First-principles data

copper (Cu) [Fm-3m], Rh randomly substituted for Cu, N_defects/N_sites = 2.9/100 by r2SCAN on PBEsol geometries -> rough share of the projected density of states at the Fermi level (on Cu) 88 %, rough share of the projected density of states at the Fermi level (on Rh) 12 %
TaSi2 [P6222], Ir on Ta's site, rich limits set by the pure elements or spontaneous vacancies, ignoring other compounds by optB86b-vdW on r2SCAN geometries (remark: not checked against measurements) -> solution energy (Ta-rich, Ir from bulk Ir) 1.29 eV, solution energy (Si-rich, Ir from bulk Ir) -0.08 eV
the reaction Si2Cl6* → SiCl2SiCl3* + Cl* on Si-terminated tetragonal MoSi2(112) precovered with 4.8 I per nm², 1.24 nm² cell by rev-vdW-DF2 (remark: this method missed its lab check on clean surfaces' barriers; the barrier may be too high, as the path starts above the reactants' lowest state; the surface itself rearranges; the layer rearranges into a higher form than its reference, and a lower one may exist) -> activation barrier from the adsorbed reactant 1.88 eV, energy of the transition state relative to the gas-phase reactant 1.50 eV
(-111) facet of HfF4, reaction Hf* + 4 F* + 4 C2H6(g) → Hf vacancy + Hf(C2H5)4(g) + 4 HF(g) at a top Hf atom (originally bonded to 6 F), surface area of 1.78 nm² per cell by HSE06-D3(BJ)//r2SCAN+rVV10 (remark: r2SCAN+rVV10 missed its lab check on which materials etch) -> overall reaction energy per atom removed 12.48 eV
unsupported 6-cation-layer ZrO2 (001) slab cleaved from the antipolar Pbca phase, indexed to 10.1 Å × 5.3 Å × 5.1 Å, uncovered surfaces, 1 Al for Zr and 1 H_i per 53 Å² of cell area, dopants in the subsurface cation layer by r2SCAN+rVV10 (remark: not checked against measurements; includes a lasting rearrangement of the host) -> mean change on doping in the bond vectors of cation layer 1 (counted from the face near the dopants) 0.74 Å, mean change on doping in the bond vectors of cation layer 2 (counted from the face near the dopants) 0.47 Å, mean change on doping in the bond vectors of cation layer 3 (counted from the face near the dopants) 0.07 Å, mean change on doping in the bond vectors of cation layer 4 (counted from the face near the dopants) 0.02 Å, mean change on doping in the bond vectors of cation layer 5 (counted from the face near the dopants) 0.01 Å, mean change on doping in the bond vectors of cation layer 6 (counted from the face near the dopants) 0.01 Å
cyclo[C(CHCH3)CH(O)CHCHCH]* → cyclo[C(CHCH2)CH(O)CHCHCH]* + H* on Rh(100) by non-spin-polarized r2SCAN+rVV10//rev-vdW-DF2 in VASP (remark: the same calculation in rev-vdW-DF2 missed its lab check; these minima needn't be the lowest) -> forward barrier from the local minimum just before the transition state 0.029 eV, reverse barrier from the local minimum just after the transition state 0.650 eV
F-covered Ru(10-10) (1.1 F atoms per nm² on the terrace), etch step *RuO2F + *F → RuO2F2(g) (the Ru is an adatom, and takes F from the terrace), surface area of 0.92 nm² per cell by transition-state theory on r2SCAN+rVV10 (remark: not checked against measurements; a higher saddle may lie on the way; r2SCAN+rVV10's magnetism here may be an artefact; the initial surface has a lower form; the products lie above the transition state) -> log10 of the rate constant of crossing the barrier in s⁻¹ (25 °C) -7.8, log10 of the rate constant of crossing the barrier in s⁻¹ (250 °C) 0.9, log10 of the rate constant of crossing the barrier in s⁻¹ (600 °C) 5.6
V_O near the SiO2/4H-SiC interface, polar (0001) and (000-1) faces, 5.6 Å into the amorphous SiO2 from interface 2, the C face, (000-1), of 4H-SiC against SiO2, total charge 0, reaction: Si-Si + a free H atom → Si• + H-Si, or a bridge of H by LC-ωPBE + transition-state theory with a kT/h prefactor (remark: one path at one site in one model; not checked against measurements) -> log10 of the zero-point-corrected forward rate per second (at 125 °C) 10.6, log10 of the zero-point-corrected forward rate per second (at 400 °C) 11.8, log10 of the zero-point-corrected reverse rate per second (at 125 °C) -0.8, log10 of the zero-point-corrected reverse rate per second (at 400 °C) 5.0
niobium trialuminide (NbAl3) [I4/mmm], diffusion of interstitial boron, slowest diffusion direction, almost isotropic by r2SCAN + harmonic transition-state theory (remark: not checked against measurements) -> log10 of the diffusivity in m²/s (100 °C) -37.5, log10 of the diffusivity in m²/s (400 °C) -23.0, log10 of the diffusivity in m²/s (800 °C) -16.5, activation energy of diffusion (Arrhenius slope at 400 °C) 2.33 eV, log10 of the diffusion prefactor D0 in m²/s (400 °C) -5.6
anatase (titanium dioxide), nitrogen-for-oxygen substitution neighboring an aluminum-for-titanium substitution (NO–AlTi), charge +1, spin 1/2, about Cs symmetry, nucleus: O with 1 Al at 1.89 Å and 2 Ti at 1.90 to 1.96 Å, 2.66 Å from the atom with the most spin, mean of 2 alike by HSE06 -> isotropic ¹⁷O hyperfine coupling a -10.1 MHz, axial ¹⁷O hyperfine coupling b (A∥ = a + 2b) -2.02 MHz, quadrupole coupling eQVzz/h of ¹⁷O -1.13 MHz, field-gradient asymmetry η 0.52, net spin on the atom (in its Voronoi cell) 0.012 electrons, net s spin on the atom (in its PAW sphere) 0.001 electrons
MoS2 [P63/mmc], 2H polytype, in shear on (10-10) along [-12-10], other stresses relaxed by r2SCAN+rVV10 (remark: past the first instability in r2SCAN+rVV10) -> lowest phonon frequency (over a small supercell's wavevectors without the translations, negative if imaginary, at 17.5% shear strain) 0.56 THz
theta-alumina, silicon-for-aluminum substitution neighboring a nitrogen-for-oxygen substitution (SiAl–NO), ground-state configuration in each charge state by HSE06 (remark: not checked against measurements) -> relaxation volume (charge 0) -0.5 Å³, slope of the formation energy with tensile biaxial strain in the (001) plane (charge 0) -14 meV/%, slope of the formation energy with tensile strain under uniaxial stress along [100] (charge 0) -30 meV/%
WOF4* → WOF3* + F* on O-precovered, Si-terminated tetragonal WSi2(112) (12.1 O/nm²), in-plane cell area 1.24 nm² by optB88-vdW//rev-vdW-DF2 (remark: the same calculation in rev-vdW-DF2 missed its lab check on clean surfaces' barriers; the surface itself rearranges; an adsorbed state may be short-lived; it may split as it lands; the barrier may be too high, as the path starts above the reactants' lowest state; the layer rearranges into a higher form than its reference, and a lower one may exist; may include a further rebuilding of the surface; DFT didn't follow the whole path; an earlier saddle may be higher) -> activation barrier from the adsorbed reactant 1.12 eV
reaction MoO2Cl2* + Si* → MoO2Cl* + SiCl* on Si-terminated Mo3Si(110) precovered with 11.8 O per nm², in-plane cell area 1.35 nm² by RPBE//rev-vdW-DF2 (remark: this method puts whole depositions too far uphill; the surface itself rearranges; the layer rearranges into a higher form than its reference, and a lower one may exist; it may split as it lands; an adsorbed state may be short-lived; the layer has a lower arrangement that the search missed) -> reaction energy (each species adsorbed separately) -1.04 eV
reaction Ir(CH2CHCH2)(CH2CCH2)* → Ir(CH2CHCH2)* + CH2CCH2* on Si-terminated IrSi(011) (axes b < a < c) precovered with 15.3 Si per nm², in-plane cell area 1.57 nm² by r2SCAN+rVV10//rev-vdW-DF2 (remark: the same calculation in rev-vdW-DF2 missed its lab check on clean surfaces' barriers; the surface itself rearranges; an adsorbed state may be short-lived; the saddle has no imaginary mode on a rigid slab; the layer is metastable; the saddle is mainly another motion than the bond's breaking) -> reverse activation barrier from the separately adsorbed products 3.26 eV
adsorbate-free monoclinic WO3(001), reaction WF6 → WF5* + F* (dissociative adsorption), A = 1.08 nm² per surface cell by r2SCAN+rVV10 -> Bader charge of the reacting O atom at the transition state -1.06 e, Bader charge of the reacting F atom at the transition state -0.69 e
an antiparallel bilayer of CdI2-type ZnBr2 on SnSe2 in AbC CbA stacking, sites lettered from the bottom, anions in capitals, strained to a common lattice by optB86b-vdW (remark: not checked against measurements) -> electrostatic potential step (vacuum above minus below) 61.6 mV
amorphous Ga-Zn oxide (Ga:Zn = 1:1), O atom (bonded to 1 Ga and 3 Zn; to 4 Zn without the defect; 2.78 Å from the defect) at an O vacancy (charge 0; the missing O was bonded to 2 Ga and 2 Zn; nearest metals Ga at 1.2 Å, Ga at 1.6 Å, Zn at 2.4 Å, Zn at 2.4 Å and Zn at 3.4 Å) by r2SCAN (remark: such values missed their lab check; a learned potential made the glass) -> quadrupole coupling C_Q of ¹⁷O -4.88 MHz, field-gradient asymmetry η 0.59
Cl-covered Si(111) at 7.8 Cl atoms/nm², starting from the clean (2×2) reconstruction with adatoms and rest atoms, reaction Cl(g) → Cl(surface), surface area of 1.53 nm² per cell by RPBE//r2SCAN+rVV10 (remark: r2SCAN+rVV10 missed its lab check on metals; a rebuilt layer, which a real surface needn't reach) -> mean reaction energy (from zero up to this coverage) -3.50 eV
(100) facet of LiF, ligand transfer F* + Ti(NMe2)4 → NMe2* + TiF(NMe2)3, which hands NMe2 to a top Li atom (originally bonded to 5 F), surface area of 1.18 nm² per cell by HSE06-D3(BJ)//r2SCAN+rVV10 (remark: r2SCAN+rVV10 missed its lab check on barriers; a higher saddle may lie on the way; a lower path may exist; the saddle may be that of another motion) -> overall barrier (largest rise from any state to a later one, desorption included) 2.54 eV
amorphous oxide of Ga and Zn in the atomic ratio 1:5, O atom (bonded to 4 Zn; to 3 Zn without the defect; 2.79 Å from the defect) at interstitial H (charge -1; as H on metal; nearest metals Zn at 1.6 Å, Zn at 1.7 Å, Ga at 3.3 Å, Zn at 3.4 Å and Zn at 3.5 Å) by HSE06 on r2SCAN geometries (remark: such values missed their lab check; a learned potential made the glass; usually not the lowest form at this charge; includes a lasting rearrangement of the glass) -> quadrupole coupling C_Q of ¹⁷O 1.39 MHz
amorphous In-Ga-Zn-O (In:Ga:Zn = 1:1:4), O atom (bonded to 1 In and 3 Zn; 3.91 Å from the defect) at an O vacancy (charge +2; the missing O was bonded to 1 Ga and 3 Zn; nearest metals Ga at 1.8 Å, Zn at 2.0 Å, Zn at 2.3 Å, Zn at 2.5 Å and Ga at 2.9 Å) by LAK on r2SCAN geometries (remark: such values missed their lab check; a learned potential made the glass) -> quadrupole coupling C_Q of ¹⁷O 2.16 MHz
N_Si–H complex near the Si(001)/HfO2 interface, 1.8 Å below the upper HfO2/Si(001) interface (interface 1), in the Si by HSE06 (remark: one site in one model; a metastable level; the passivant doesn't stay bonded at the defect; includes a wider rearrangement of the stack; this method missed its lab check) -> transition level above valence band of Si (+2/+1) 0.02 eV
β-Ga2O3 [C2/m], W on Ga's site, charge 0, spin 3/2, on the Ga site with 6 O at a mean 2.00 Å, about Cs symmetry, nucleus: Ga with 4 O at 1.83 to 1.86 Å, 3.36 Å from the atom with the most spin, mean of 2 alike by r2SCAN on HSE06 geometries -> quadrupole coupling eQVzz/h of ⁶⁹Ga 14.3 MHz, net spin on the atom (in its Voronoi cell) 0.008 electrons